AlB4N5 (I-4m2), -0.5% biaxial strain in the (100) plane / LAK / electron band mass: 0.51 m0